{"formula": "isolated system of one neutral titanium atom and one neutral rubidium atom", "case": "lowest-energy state found, separate α and β spatial orbitals", "xc": "scalar-relativistic Hartree-Fock", "remark": "unlike r2SCAN's", "N↑ − N↓ at 0.25 Å separation": 3, "N↑ − N↓ at 0.35 Å separation": 3, "N↑ − N↓ at 0.6 Å separation": 3, "N↑ − N↓ at 1 Å separation": 5, "N↑ − N↓ at 1.2 Å separation": 5}
{"formula": "(11-20)-plane 180° domain wall of wz-CdSe", "case": "armchair inversion domain wall, biaxial strain of -3% normal to the polar axis", "xc": "r²SCAN+rVV10", "remark": "not checked against measurements; small changes of the gap are unreliable", "computed energy gap (of a single domain, on the supercell's k-mesh) [eV]": 0.99, "computed energy gap (with the walls, on the supercell's k-mesh) [eV]": 1.04, "VBM energy measured from the VBM of a single domain [eV]": 0.01, "conduction band minimum relative to that of a single domain [eV]": 0.06}
{"formula": "gas-phase reaction C6H5NH2 + cyclo[OSiH2OSiH2] → C6H5NHSiH2OSiH2OH", "case": "second reactant: a molecular model of a siloxane ring of two Si; surface modeled: silica", "xc": "transition-state theory with Eckart tunneling on PW6B95-D3(BJ)//ωB97X-D3(BJ)", "remark": "not checked against measurements", "decadic logarithm of the reaction rate constant in cm³ per molecule per second at 100 °C in the high-pressure limit": -21.8, "decadic logarithm of the reaction rate constant in cm³ per molecule per second at 200 °C in the high-pressure limit": -20.4, "decadic logarithm of the reaction rate constant in cm³ per molecule per second at 300 °C in the high-pressure limit": -19.5, "decadic logarithm of the reaction rate constant in cm³ per molecule per second at 400 °C in the high-pressure limit": -18.8}
{"formula": "gaseous LaCp3", "case": "name: tris(cyclopentadienyl)lanthanum", "xc": "binary-encounter-Bethe (BEB) theory on Hartree-Fock orbitals with an ωB97M-V threshold", "remark": "not checked against measurements; its ionization threshold is unsure; Hartree-Fock's electronic state may differ from DFT's", "total electron-impact ionization cross section at 8 eV [Å²]": 0.0785, "total electron-impact ionization cross section at 10 eV [Å²]": 1.83, "total electron-impact ionization cross section at 12 eV [Å²]": 4.28, "total electron-impact ionization cross section at 15 eV [Å²]": 7.89, "total electron-impact ionization cross section at 20 eV [Å²]": 15.4, "total electron-impact ionization cross section at 30 eV [Å²]": 26.5}
{"formula": "the gas-phase dissociation SnMe2(NMe2)⁻ → SnMe(NMe2)⁻ + CH3", "xc": "ωB97M-V//ωB97X-D3(BJ)", "remark": "not checked against measurements", "dissociation energy at 0 K [eV]": 2.51}
{"formula": "rutile TiO2", "case": "pseudomorphic (001) layer on SnO2, I-4 symmetry", "xc": "DD-PBE0 on r²SCAN+rVV10 geometries", "remark": "not checked against measurements", "computed energy gap [eV]": 3.33}
{"formula": "reaction chd* → cyclo[CH2CHCHCHCHCH]* + H* on Si-terminated TiSi(210) (axes b < c < a)", "case": "chd: 1,3-cyclohexadiene", "xc": "r²SCAN+rVV10//rev-vdW-DF2", "remark": "the same calculation in rev-vdW-DF2 missed its lab check", "activation energy (E_a) relative to the adsorbed reactant state [eV]": 0.64, "transition-state energy referenced to the vapour-phase reactant [eV]": -0.61}
{"formula": "Ge(100)-(2×1), with one H on each dimer atom", "case": "band of the symmetric C-H stretch of CH3 bonded to N (the lower in wavenumber of 2 such; 2 modes per cell) at the reacting site after the step Ge-H* + Hf(NEtMe)4 → Ge-Hf(NEtMe)3* + HNEtMe, 1.3 nm² cell", "xc": "r²SCAN+rVV10", "remark": "the product may have lower forms", "intensity-weighted band centre (harmonic) [1/cm]": 2907, "Morse-corrected vibrational frequency [1/cm]": 2774, "harmonic frequency with H replaced by D [1/cm]": 2087}
{"formula": "Mo(CH3C(O)CHC(CH2)O) on the Mo(321) surface", "xc": "rev-vdW-DF2", "Bader net charge Q_ads [e]": -1.64, "ΔΦ_ads at an area of 1.11 nm² per adsorbate [eV]": -0.15, "highest harmonic wavenumber of the adsorbate [1/cm]": 3027}
{"formula": "amorphous In-Ga-Zn oxide (In:Ga:Zn = 3:2:1)", "case": "In atom (neighbours O at 2.01, 2.13, 2.19 and 2.22 Å; nearest metal Ga at 2.86 Å; 1.91 Å from the defect) with the most spin in its sphere at an O vacancy (charge +1; the missing O was bonded to 3 In and 1 Ga; nearest metals In at 1.9 Å, In at 2.3 Å, In at 2.5 Å, Ga at 2.8 Å and In at 3.8 Å)", "xc": "LAK on r²SCAN geometries", "remark": "a learned potential made the glass; it may ionize in a larger cell; this form is never the stable one in HSE06", "N_s↑ − N_s↓ in the atom's PAW sphere [electrons]": 0.078, "atomic p spin population (PAW sphere) [electrons]": 0.059, "d spin density integrated over the atom's PAW sphere [electrons]": 0.006}
{"formula": "the gas-phase dissociative electron attachment e⁻ + Zn(OEt)2 → Zn(OEt) + OEt⁻", "xc": "ωB97M-V//ωB97X-D3(BJ)", "remark": "not checked against measurements", "0 K thermochemical limit for the reaction [eV]": 1.97}
{"formula": "bare (001) face of TiSi2 in the C54 structure (Strukturbericht notation)", "case": "tricarbonyl(trimethylenemethane)ruthenium adsorbed on a full inhibitor layer of 3-hexyne (bound by hexyne → C6H9* + H*; 2.6 per nm²), less one molecule per cell,, lateral cell area 1.57 nm², under 10 Pa of gas", "xc": "transition-state theory on r²SCAN+rVV10", "remark": "not checked against measurements; the slab has a lower form; with estimated vibrations", "log10 of the equilibrium fractional coverage of the molecular (non-dissociated) precursor state at 250 °C, ignoring its reactions": -5.3}
{"formula": "LuPtSi", "sg": "Pnma", "case": "r2SCAN structure, axes b < a < c", "xc": "PBEsol + Boltzmann transport with a constant mean free path", "remark": "the same calculation in r2SCAN missed its lab check; so anisotropic that a polycrystal's value can lie far from the mean", "apparent carrier concentration from the magnitude of the mean Hall coefficient at 295 K [×10²² cm⁻³]": 2.69, "Hall-effect mobility at 295 K per nm of carrier mean free path [cm2/V·s]": 1.41}
{"formula": "CoSi2", "sg": "Fm-3m", "case": "free-standing 1.13 nm thick (110) film, 6 atomic layers, with 5 O atoms/nm² adsorbed in an ordered layer on the top face", "xc": "RPBE on rescaled r²SCAN geometries", "density of states at the Fermi energy per conductor atom [states/(eV atom)]": 0.491}
{"formula": "wet-etch step in which aqueous HF2⁻ breaks the Ti-O bond of the TiO2 cluster model Ti(OH)2F-OTi(OH)3", "case": "3 added explicit waters, c(etchant) = 1 mol/L, via initial addition of the new group to the metal", "xc": "r²SCAN-D4/SMD//B3LYP-D4", "remark": "this method missed its lab check; the metal has fewer neighbors than in many solids, so may react far more easily than its film; the metal may hold too few waters; ωB97M-V's barriers on metals are below measured ones; forms with a further bridge, which can be much lower, were left out", "activation free energy at 25 °C (largest rise from the reactants or any earlier minimum) [kJ mol⁻¹]": 55.2, "log10 of the pseudo-first-order Eyring rate constant per bond in s⁻¹ at 25 °C and 1 mol/L etchant": 3.1}
{"formula": "m-ZrO2", "case": "Al-on-Zr substitution (AlZr), spin-1/2 center with charge 0 and roughly C1 symmetry", "xc": "r²SCAN on HSE06 geometries", "remark": "a lower, rearranged state exists", "spin population summed over all Al atoms [electrons]": -0.01, "spin population summed over all O atoms [electrons]": 1.04, "spin population summed over all Zr atoms [electrons]": -0.03}
{"formula": "reaction Ru(C2H5)Cp(CO)2* + O* → Ru(cyclo[CCHCHCHCH])(C2H5)(CO)2* + OH* on Ru(10-15)", "xc": "r²SCAN+rVV10//rev-vdW-DF2", "remark": "the same calculation in rev-vdW-DF2 missed its lab check", "energy barrier measured from the isolated adsorbed reactants [eV]": 1.39}
{"formula": "gas-phase reaction TaF4(OiPr) → TaF4(OH) + propene", "xc": "PBE0-D3(BJ)", "absolute value of the TS imaginary frequency [1/cm]": 616, "transition-state C-H bond length (bond being broken) [angstrom]": 1.173, "transition-state O-C bond length (bond being broken) [angstrom]": 2.497, "d(O-H) of the forming bond in the transition state [angstrom]": 1.713}
{"formula": "solution equilibrium [WO3F(OH)]^2- + HF <=> [WO2F2(OH)2]^2- with water as the solvent", "xc": "DLPNO-CCSD(T)/CBS//B3LYP-D4 plus ωB97M-V/SMD solvation with no outer waters", "remark": "not checked against measurements, and ωB97M-V/SMD's mean absolute error on binding constants is 8.1 log units", "common logarithm of the reaction equilibrium constant at 25 °C": 6.6}
{"formula": "solid Mo(C5H5)(CO)3H", "case": "molecular crystal, space group P21/c, 4 formula units per primitive cell", "xc": "PBE0-D4//rev-vdW-DF2", "remark": "the same calculation in rev-vdW-DF2 missed its lab check on differences between like compounds", "electronic sublimation energy (no vibrational corrections) [kJ mol⁻¹]": 81.2, "ΔH_subl at T = 298 K [kJ mol⁻¹]": 75.8, "D4 dispersion correction to the static sublimation energy [kJ mol⁻¹]": 76.8}
{"formula": "amorphous SiO2 with 4.1 OH per nm²", "case": "C atom (in C2H4; bonded to 2 H and C, and to Si of the surface) of reacted C2H4 (inserted into a surface Si-O bond), coverage 0.69 per nm²", "xc": "r²SCAN ΔSCF on r²SCAN+rVV10 geometries", "remark": "not checked against measurements; one small patch, and a learned potential made the glass; the surface is metastable, as it has a lower form; other products may be lower", "C 1s core-level shift with respect to C bound to 2 H and another C in gaseous C2H4 [eV]": -0.43, "C 1s chemical shift in the initial-state approximation, referenced to carbon bonded to 2 H and one C in the free C2H4 molecule [eV]": 0.68, "final-state contribution to the C 1s core-level shift relative to C bonded to 2 H and C in gas-phase C2H4 [eV]": -1.11}
{"formula": "single Sb-for-Ir substitution 0.6 Å under the terminating Si plane of IrSi(011)", "case": "off-site relaxation of Sb, indices for a cell with b < a < c", "xc": "BEEF-vdW on rescaled rev-vdW-DF2 geometries", "remark": "the same calculation in rev-vdW-DF2 missed its lab check on pure metals; metastable, as the impurity lies lower away from the site", "substitution energy of Sb for Ir (Sb referenced to gas-phase SbH3 minus 3/2 H2, Ir to solid Ir) [eV]": -0.77}
{"formula": "atomic H adsorbed on Cu(100), with half a layer of Cl in fourfold hollows (c(2×2))", "case": "surface coverage 0.99 /nm²", "xc": "r²SCAN+rVV10", "sum of the net atomic Bader charges over the adsorbate [e]": -0.31, "work function change upon adsorption [eV]": 0.03, "modulus of the adsorbate's Hirshfeld-projected spin magnetic moment [μB]": 0.00}
{"formula": "the reaction Co(acac)* + H* → Co* + Hacac* on Co/Si-terminated CoSi(100)", "case": "Hacac: acetylacetone (enol), acac: acetylacetonate", "xc": "optB88-vdW//rev-vdW-DF2", "remark": "this method puts whole depositions too far uphill", "energy of reaction with all species adsorbed separately [eV]": 0.80}
{"formula": "gaseous IrF3(NH2)", "case": "name: amidotrifluoroiridium", "xc": "ωB97X-D3(BJ)", "vibrational zero-point energy [eV]": 0.894, "lowest harmonic vibrational frequency [1/cm]": 155, "highest ν_harm [1/cm]": 3687}
{"formula": "3C-SiC", "sg": "F-43m", "case": "interstitial Mo", "xc": "r2SCAN", "shortest Mo–C separation, defect charge +4 [angstrom]": 1.80, "shortest Mo–C separation, defect charge +3 [angstrom]": 1.91, "shortest Mo–Si separation, defect charge +1 [angstrom]": 2.16, "shortest Mo–Si separation, defect charge 0 [angstrom]": 2.14}
{"formula": "SiGe oxide etching by aqueous HF plus H3O⁺ (cluster Ge(OH)3-OSiH3, Ge-O bond broken)", "case": "3 extra explicit H2O, [preassociated etchant] = 1 M, associative mechanism", "xc": "ωB97M-V/C-PCM//B3LYP-D4", "remark": "this method missed its lab check", "complexation free energy at 25 °C (reactant complex minus separated reactants) [kJ mol⁻¹]": 35.9, "Gibbs free energy of the first transition state (Ge-F bond formation and H transfer) relative to the separated reactants at 25 °C [kJ mol⁻¹]": 44.2, "Gibbs free energy of the first intermediate (adduct) relative to the separated reactants at 25 °C [kJ mol⁻¹]": 40.1, "Gibbs energy ΔG of the 2nd intermediate (addition complex) relative to the infinitely separated reactants at 25 °C [kJ mol⁻¹]": 22.7, "TS3 free energy vs. free reactants (Ge-O bond rupture, 25 °C) [kJ mol⁻¹]": 24.1, "Gibbs free energy of the product complex relative to the separated reactants at 25 °C [kJ mol⁻¹]": 31.8}
{"formula": "gas-phase reaction CdF → Cd + F", "xc": "ωB97M-V//PBE0-D3(BJ)", "bond strength as the dissociation enthalpy at T = 298 K [kJ mol⁻¹]": 256.0, "Gibbs energy change on reaction at 298 K and 1 bar [kJ mol⁻¹]": 231, "Gibbs energy change on reaction at 500 K and 1 bar [kJ mol⁻¹]": 213, "Gibbs energy change on reaction at 700 K and 1 bar [kJ mol⁻¹]": 195}
{"formula": "the gas-phase dissociative electron attachment e⁻ + GeMe3(OMe) → GeMe3⁻ + OCH3", "xc": "ωB97M-V//ωB97X-D3(BJ)", "remark": "not checked against measurements", "0 K thermochemical limit for the reaction [eV]": 2.75}
{"formula": "gas-phase dissociative ionization e⁻ + iPrCpH → C5H5 (SMILES [C]1=CC=CC1) + iPr⁺ + 2 e⁻", "case": "parent molecule: 1-isopropylcyclopentadiene", "xc": "CCSD(T)//ωB97X-D3(BJ)", "0 K thermochemical limit for the reaction [eV]": 11.89}
{"formula": "gas-phase reaction MgCp2(OMe2) → MgCp2 + Me2O", "xc": "PBE0-D3(BJ)", "remark": "not checked against measurements", "bond strength as the dissociation enthalpy at T = 298 K [kJ mol⁻¹]": 16.5, "entropy of reaction, ΔS_rxn (T = 298 K, P = 1 bar) [J/(mol K)]": 135}
{"formula": "dissociation of an isolated CF3OCHF2 molecule into CHF2OCF2 and F⁻ upon capture of a free electron", "case": "parent molecule: difluoromethyl trifluoromethyl ether", "xc": "CCSD(T)//ωB97X-D3(BJ)", "remark": "not checked against measurements", "0 K thermochemical limit for the reaction [eV]": 2.10}